Computed values

Compound; Symmetry; System; Theory; Formation energy [eV]
FePt3Ni2; Cmmm, #65; neutral Ni antisite on the Pt site (Ni_Pt) (next to 2 Fe, 6 Ni and 4 Pt), relative to the pure elements, supercell of 36 atoms; DFT (PBEsol); 0.30
Ca2TiRh4As3; P-4m2, #115; neutral Rh self-interstitial (Rh_i), relative to the pure elements, supercell of 30 atoms; PET-OMAD-S (machine-learned potential); 1.47
Ca3Rh8In; Cm, #8; neutral Ca antisite on the Rh site (Ca_Rh) (site 4 of 4), relative to the pure elements, supercell of 36 atoms; r2SCAN meta-GGA; 1.04
La6PtZn5; C2/m, #12; neutral Zn self-interstitial (Zn_i), relative to the pure elements, supercell of 36 atoms; r2SCAN+D3(BJ); 0.49